SiH2(CH3)2* on Co(0001) by rev-vdW-DF2 (remark: this method missed its lab check on binding energies; some starts fell apart, so it may be short-lived) => harmonic Gibbs free energy of adsorption at 10 Pa and 200 °C 0.77 eV, harmonic Gibbs free energy of adsorption at 10 Pa and 300 °C 0.99 eV, harmonic Gibbs free energy of adsorption at 10 Pa and 400 °C 1.20 eV
a single N adatom on monolayer MoS2 by rev-vdW-DF2 (remark: the same calculation in r2SCAN+rVV10 missed its lab check on barriers; the adatom is metastable, as it's lower once it enters or rearranges the surface) => Ed (hopping, easiest direction) 0.979 eV
polar orthorhombic Hf0.5Zr0.5O2 (space group 29) with cation-site Dy at 12.5% and compensating O vacancies on 3.12% of the O sublattice, stress-free, one quasi-random Hf14Zr14Dy4O62 cell, uniform polarization reversal with oxygen crossing the cation planes, through Pbcm by r2SCAN+rVV10 (remark: not checked against measurements) => activation barrier for ferroelectric switching 166.2 meV per formula unit, energy of the switched state relative to the initial state, with the dopant sites unchanged 24.0 meV per formula unit, Psp (half the switching charge along c) 70.1 μC/cm²
amorphous InGaZnO4 of low density (5.53 g/cm³), O atom (bonded to 1 In, 1 Ga and 2 Zn; 3.70 Å from the defect) at interstitial H (charge -1; as H on metal; nearest metals Ga at 1.6 Å, Zn at 1.7 Å, Ga at 3.1 Å, Ga at 3.1 Å and Ga at 3.1 Å) by r²SCAN (remark: such values missed their lab check; a learned potential made the glass; usually not the lowest form at this charge) => oxygen-17 quadrupolar coupling C_Q 2.32 MHz, asymmetry parameter of the nuclear quadrupole interaction 0.48
amorphous gallium-zinc oxide (5:1 Ga:Zn), Ga atom (bonded to 5 O; 3.90 Å from the defect) at interstitial H (charge -1; as H on metal; nearest metals Ga at 1.5 Å, Ga at 1.8 Å, Ga at 3.0 Å, Ga at 3.1 Å and Ga at 3.2 Å) by LAK on r2SCAN geometries (remark: such values missed their lab check; a learned potential made the glass; usually not the lowest form at this charge) => gallium-71 quadrupolar coupling C_Q 13.3 MHz
In-Ga-Zn oxide (amorphous, 3:1:2 metal atomic ratio), O atom (neighbours Zn at 1.97 Å (which has 4 O), In at 2.10 Å (6 O), In at 2.16 Å (5 O), In at 2.31 Å (5 O)), defect-free, quenched sample 1 by LAK ΔSCF on r2SCAN geometries (remark: not checked against measurements; a learned potential made the glass) => XPS chemical shift ΔEb of the O 1s level relative to its mean in the defect-free film -0.21 eV
aqueous cleavage of the Si-O bond of SiF2-O in the ring SiF2O(SiH2O)3 (a cluster model of SiO2) by HF2⁻, 3 further explicit waters, etchant at 1 mol/L, associative path by PBE0-D3(BJ)/SMD//B3LYP-D4 (remark: this method missed its lab check; in ωB97M-V/SMD it lies below a neighboring minimum, so is no barrier from that side) => Gibbs free energy of TS3 (H transfer) relative to the separated reactants at 25 °C -1.9 kJ mol⁻¹
intermediate in the gas-phase ligand-exchange reaction ScCl3 + AlH(CH3)2 → ScHCl2 + Al(CH3)2Cl, singlet, with both the old and the new bonds by r2SCAN-D4//ωB97X-D3(BJ) (remark: not checked against measurements) => ΔH(298 K) relative to separated reactants -157.7 kJ mol⁻¹
reaction CH2FCH=CH2(g) + e⁻ → CHFCHCH2⁺(g) + H(g) + 2e⁻, parent molecule: 3-fluoropropene by B2GP-PLYP-D3(BJ)//ωB97X-D3(BJ) (remark: this method's mean absolute error is over its lab check's limit) => thermochemical onset at 0 K 11.27 eV
gas-phase dissociation AsH(OMe)⁺ → AsH + OCH3⁺ (rearranged) by ωB97M-V//ωB97X-D3(BJ) (remark: not checked against measurements) => D(0 K) 2.02 eV
CsCl-type RuAl(110) / about 10 Å of melt-quenched Ti3SiN4 / CsCl-type RuAl(110) junction, mean of 3 small samples, listed from the bottom up, close-packed rows parallel by r²SCAN (remark: this method missed its lab check; a learned potential made the glass) => rigid work of separation at the weakest rigid cut 3.90 J m-2, work of separation after relaxation at the weakest rigid cleavage plane 2.72 J m-2
an isolated pair of neutral N and Zn atoms, lowest electronic state found, head-on collision, by centre-of-mass energy by scalar-relativistic MP2 (remark: not checked against measurements) => apsis of the collision at 10 eV 1.209 Å, apsis of the collision at 30 eV 0.998 Å, apsis of the collision at 100 eV 0.749 Å, apsis of the collision at 300 eV 0.552 Å, apsis of the collision at 1000 eV 0.3758 Å, apsis of the collision at 3000 eV 0.2321 Å
amorphous indium-zinc oxide (1:1 In:Zn), In atom (neighbours O at 2.16, 2.22, 2.22, 2.25, 2.26 and 2.28 Å; nearest metal Zn at 2.89 Å; 4.84 Å from the defect) at an O vacancy (charge +1; the missing O was bonded to 1 In and 2 Zn; nearest metals Zn at 1.7 Å, Zn at 2.0 Å, In at 2.4 Å, In at 3.4 Å and Zn at 3.6 Å) by HSE06 on r2SCAN geometries (remark: not checked against measurements; a learned potential made the glass; the structure isn't a minimum in HSE06; it may ionize in a larger cell; this method's Ga and In couplings were 30 to 70% too small in two measured radicals; the isotropic part lacks core polarization; this form is never the stable one in HSE06) => isotropic hyperfine constant A_iso of ¹¹⁵In 112 MHz, principal ¹¹⁵In hyperfine coupling constant of least magnitude 111 MHz, ¹¹⁵In A-tensor principal value (middle by absolute value) 111 MHz, ¹¹⁵In hyperfine coupling tensor principal component (largest in magnitude) 114 MHz
m-phase Hf0.5Zr0.5O2 with P21/c symmetry, clamped to the polar phase's (111) plane at +2% biaxial strain, in its own lowest orientation, one quasi-random Hf16Zr16O64 cell by r2SCAN+rVV10 => density ρ 8.263 g/cm3, effective polar optical phonon frequency 340 1/cm
dissociative ionization of gaseous InCl2Br into InCl2 + Br⁺ + 2 e⁻ by electron impact by r2SCAN-D4//ωB97X-D3(BJ) (remark: not checked against measurements) => thermochemical onset at 0 K 14.96 eV
aqueous cleavage of the B-O bond of B(OH)2-OSi(OH)3 (a cluster model of borosilicate glass) by HF with acetic acid, 3 further explicit waters, etchant at 1 mol/L, its parts already together, associative path by ωB97M-V/C-PCM//B3LYP-D4 (remark: this method missed its lab check; in ωB97M-V/SMD it lies below a neighboring minimum, so is no barrier from that side) => Gibbs free energy of the second transition state (H transfer) relative to the separated reactants at 25 °C 26.3 kJ mol⁻¹
Si(CH3)(OC(CF3)(CHC(CF3)(O))) adsorbed on the Ru(0001) surface by rev-vdW-DF2 => q_Bader(ads) -0.61 e, work function change upon adsorption at one adsorbate per 1.59 nm² 0.00 eV, largest harmonic frequency of the adsorbed species 3019 1/cm
decomposition of adsorbed CCHNC to adsorbed CHC and adsorbed CN on the Ni(111) surface by rev-vdW-DF2 => carbon-nitrogen distance in the activated complex (bond being broken) 2.03 Å, TS imaginary mode frequency with a frozen slab (absolute value) 417 1/cm, q_Bader(ads) at the TS -1.01 e, zero-point energy contribution to the forward activation barrier -0.10 eV
non-crystalline Al3O3N, reaction Al-N + H2O → Al-OH + H-N of one molecule with one Al-N bond, at one 1.87 Å bond picked for a low transition state, with the attacked Al bonded to 2 O and 2 N, and the leaving N to 4 Al at angles of 82°, 110° and 156° to the bond by transition-state theory on r2SCAN+rVV10 (remark: not checked against measurements; a learned potential made the glass; other bonds change too; the search is unsure in glasses with a metal; no tunnelling or back reaction) => log10(k/s⁻¹) at 400 °C, with the molecule already next to the bond 10.4, log10 of the reaction rate per bond in s⁻¹ at 400 °C, in equilibrium with the gas at 1 bar 2.6, log10(k/s⁻¹) at 900 °C, with the molecule already next to the bond 11.6, log10 of the reaction rate per bond in s⁻¹ at 900 °C, in equilibrium with the gas at 1 bar 3.6
organosilicate glass (SiCOH) with one methyl group to three Si (modelled as Si30C10O55H30), reaction Si-O + H2 → Si-H + H-O of one molecule with one Si-O bond, at one 1.61 Å bond picked as typical, with the attacked Si bonded to 4 O, and the leaving O to 2 Si at an angle of 142° to the bond by PBE0-D3(BJ) on r2SCAN+rVV10 geometries (remark: the glass is a bond-switching model) => calculated supercell bandgap at the Γ point prior to insertion of the molecule 8.08 eV, calculated Eg(Γ) of the cell in the reactant complex 8.13 eV, calculated E_LUMO − E_HOMO at Γ for the TS cell 7.12 eV, calculated Eg (supercell, Γ, product state) 7.86 eV
alpha-quartz silica, P-on-O substitution, in its lowest form at each charge by HSE06 (remark: the spin is unsure; the supercell may bias an open shell's anisotropy; not checked against measurements) => slope of defect formation energy vs. (001) biaxial tensile strain, charge state +1, Fermi level at VBM -74 meV/%, dE_f/dε for uniaxial stress ∥ [100] (ε > 0 in tension, q = +1, EF = E_VBM, min. over orientations) -81 meV/%, max ∂E_form/∂ε for [100] uniaxial stress, tension positive, maximum taken over orientations, charge state q = +1, εF = VBM -8 meV/%
aqueous GeH2(OH)-SnH3 + OH⁻ reaction (Ge–Sn cleavage, GeSn cluster model), 3 further explicit waters, etchant at 1 mol/L, direct path with no adduct by LC-ωPBE-D3(BJ)/SMD//B3LYP-D4 (remark: this method missed its lab check; the change with temperature is unreliable) => log10 of the Eyring rate constant per bond (s⁻¹) at 80 °C and 1 M etchant -1.4
P in place of one Si atom 3.8 Å below the Co/Si-terminated CoSi2(110) surface by rev-vdW-DF2 (remark: this method missed its lab check on pure metals) => reaction energy of P-for-Si substitution by PH3 gas, with 3/2 H2(g) and solid Si as by-products -0.21 eV
gaseous Zn(OH)(dmap)⁺, doublet, rearranged, cation of: (1-dimethylamino-2-propoxo)(hydroxo)zinc by ωB97X-D3(BJ) => zero-point energy 5.019 eV
gas-phase reaction Ga(OEt)3 + H2O → Ga(OH)(OEt)2 + EtOH by ωB97M-V//PBE0-D3(BJ) (remark: not checked against measurements; the saddle lies below the separated products; the reactants first form a complex; the barrier from the reactants' complex may be much higher) => single-step enthalpy barrier at 298 K from separated reactants -36.1 kJ mol⁻¹, one-step Gibbs free energy barrier at 298 K and 1 bar relative to the separated reactants 9 kJ mol⁻¹, one-step Gibbs free energy barrier at 500 K and 1 bar relative to the separated reactants 40 kJ mol⁻¹, one-step Gibbs free energy barrier at 700 K and 1 bar relative to the separated reactants 71 kJ mol⁻¹
the third transition state in the aqueous cleavage of the Si-N bond of Si(NHSiH3)F2-NHSiH3 (a cluster model of silicon nitride) by acid hydrolysis with H3O⁺, 3 further explicit waters, etchant at 1 mol/L, associative path; at this point: Si-N breaks by B3LYP-D4/C-PCM => d(Si–N) for the bond to the leaving group 3.004 Å, imaginary frequency (absolute value) 55 1/cm
In-Ga-Zn oxide (amorphous, 2:2:1 metal atomic ratio), O atom (bonded to 1 In, 1 Ga and 1 Zn; 2.83 Å from the defect) at interstitial H (charge -1; as H on metal; nearest metals Ga at 1.7 Å, Zn at 1.8 Å, Zn at 2.7 Å, Ga at 3.0 Å and Ga at 3.1 Å) by LAK on r2SCAN geometries (remark: such values missed their lab check; a learned potential made the glass; usually not the lowest form at this charge) => oxygen-17 quadrupolar coupling C_Q 4.33 MHz
gas-phase dissociative ionization e⁻ + SnMeCl → SnCl + CH3⁺ + 2 e⁻ by r2SCAN-D4//ωB97X-D3(BJ) (remark: not checked against measurements) => thermochemical onset at 0 K 12.33 eV
gaseous PtCl2, name: platinum dichloride by ωB97X-D3(BJ) => zero-point energy 0.062 eV
an isolated pair of neutral Pd and In atoms, lowest electronic state found, head-on collision, by centre-of-mass energy by scalar-relativistic ωB97M-V (remark: not checked against measurements) => apsis of the collision at 1 eV 1.981 Å, apsis of the collision at 3 eV 1.883 Å, apsis of the collision at 10 eV 1.704 Å, apsis of the collision at 30 eV 1.488 Å, apsis of the collision at 100 eV 1.217 Å, apsis of the collision at 300 eV 0.959 Å
β-Si3N4(0001) surface terminated with 6.0 OH nm⁻² and 6.0 NH nm⁻², reaction O-H* + MoO2Cl2 → O-MoO2Cl* + HCl at a full inhibitor layer of bis(dimethylamino)dimethylsilane (bound by SiMe2(NMe2)2 + H* → SiC4H12N* + C2H7N; 2.0 per nm²), less one molecule per cell,, 1.50 nm² cell by rev-vdW-DF2//r2SCAN+rVV10 (remark: not checked against measurements; the slab has a lower form) => ΔETS (vs. separated reactants) 0.26 eV, ΔE‡ (from the adsorbed state) 1.01 eV, reaction energy before product desorption, relative to the separated reactants -0.49 eV, ΔE, separated reactants → separated products 0.00 eV
In-Ga-Zn oxide (amorphous, 4:2:3 metal atomic ratio), In atom (bonded to 6 O; 2.89 Å from the defect) at interstitial H (charge +1; as a hydroxyl; nearest metals Zn at 2.5 Å, Zn at 2.7 Å, Zn at 2.8 Å, In at 2.9 Å and Ga at 3.6 Å) by HSE06 on r2SCAN geometries (remark: such values missed their lab check, which had only other elements; a learned potential made the glass) => ¹¹⁵In nuclear quadrupole coupling constant (C_Q) -172 MHz